We ran r²SCAN on Sc6GeAs3S2 in C2/m (remark: metallic, and in good metals electrons carry most of the heat) and found that its B/G is 1.50, its longitudinal sound velocity v$_{L}$ is 6.26 km/s, its transverse sound velocity is 3.72 km/s, its average elastic wave velocity v$_{m}$ is 4.12 km/s, its θ$_{D}$ is 454 K and its amorphous limit of the lattice thermal conductivity is 1.0 W m⁻¹ K⁻¹. When Cu4ZnIn in F-43m is calculated with r²SCAN, the stiffness coefficient c$_{11}$ is 159 GPa, the stiffness coefficient c$_{12}$ is 109 GPa and the stiffness coefficient c$_{44}$ is 37.1 GPa.